Calculated properties

We ran PBEsol ΔSCF on r2SCAN+rVV10 geometries on an O atom (in C3H7O2Si; bonded to C and Si) of the adsorbed product of the step O-SiMe2(NMe2)* + HCOOH → O-SiMe2(O2CH)* + HNMe2 (earlier: SiMe2(NMe2)2 binds at O-H and loses NMe2 as HNMe2) on α-cristobalite SiO₂(101) slab with single (Q3) silanols at a coverage of 4.9 nm⁻² (at a coverage of 0.61/nm²) (remark: its lab check passed, but had no case like this; the product may have lower forms) and found that its O 1s XPS peak position on a binding-energy scale zeroed at the adsorbate-free surface's vacuum level and calibrated with one measured line is 539.56 eV and its EB(O 1s) − EB(substrate O 1s) is 1.62 eV.
We ran HSE06 ΔSCF on r2SCAN+rVV10 geometries on an O atom (bonded to C, and to Hf of the surface) of intact adsorbed Mo(CO)6 on fluorinated (-111) face of monoclinic-phase HfO₂ carrying 18.3 fluorine atoms per square nanometer (at a coverage of 0.76/nm²) (remark: its lab check passed, but had no case like this; the surface is metastable, as it has a lower form; a bond of the surface opens) and found that its O 1s XPS peak position on a binding-energy scale zeroed at the adsorbate-free surface's vacuum level and calibrated with one measured line is 539.72 eV and its EB(O 1s) − EB(substrate O 1s) is 1.77 eV.
We ran PBEsol ΔSCF on r2SCAN+rVV10 geometries on an O atom (bonded to H and C; donating an H bond to O) of intact adsorbed acetic acid on amorphous InGaZnO₄ surface at a coverage of 6.9 OH per nm² (at a coverage of 0.86/nm²) (remark: its lab check passed, but had no case like this; one small patch, and a learned potential made the glass; the surface is metastable, as it has a lower form) and found that its O 1s XPS peak position on a binding-energy scale zeroed at the adsorbate-free surface's vacuum level and calibrated with one measured line is 538.19 eV and its EB(O 1s) − EB(substrate O 1s) is 3.55 eV.
When an O atom (bonded to 3 Mo of the surface) of reacted CO2 (split into O (on Mo) and CO (on Mo)) on adsorbate-free Mo(110) (at a coverage of 0.89/nm²) is calculated with PBEsol ΔSCF on r2SCAN+rVV10 geometries (remark: other products may be lower), the O 1s binding energy (referenced to the Fermi level, calibrated to one measured line) is 530.54 eV.
We ran r2SCAN ΔSCF on r2SCAN+rVV10 geometries on a surface O atom (bonded to 2 Al, and to Ru of the adsorbate; accepting an H bond from O; 0.1 Å below the adsorbate-free surface's top heavy atom) beside the adsorbed product of the step O-H* + RuCp2 → O-Ru(C5H5)* + CpH on hydroxylated α-Al2O3(0001), with 15.3 bridging OH per nm² (coverage 0.73 per nm²) (remark: its lab check passed, but had no case like this; the product may have lower forms) and found that its O 1s XPS peak position on a binding-energy scale zeroed at the adsorbate-free surface's vacuum level and calibrated with one measured line is 532.91 eV, its EB(O 1s) − EB(substrate O 1s) is -1.33 eV, its initial-state contribution to the O 1s core-level shift relative to the substrate peak is -1.05 eV and its final-state relaxation term in BE(O 1s) − BE(substrate O 1s) is -0.28 eV.
We ran PBEsol ΔSCF on r2SCAN+rVV10 geometries on an O atom (in C4H13N2OZr; bonded to H and Zr, and to Zr of the surface) of the adsorbed product of the step O-Zr(NMe2)3* + H2O → O-Zr(NMe2)2(OH)* + HNMe2 (earlier: Zr(NMe2)4 binds at O-H and loses NMe2 as HNMe2) on hydroxyl-covered monoclinic ZrO₂(-111) with a bridging OH density of 4.5 × 10¹⁴ cm⁻² (at a coverage of 0.75/nm²) (remark: its lab check passed, but had no case like this; the product may have lower forms) and found that its O 1s XPS peak position on a binding-energy scale zeroed at the adsorbate-free surface's vacuum level and calibrated with one measured line is 536.70 eV and its EB(O 1s) − EB(substrate O 1s) is 1.87 eV.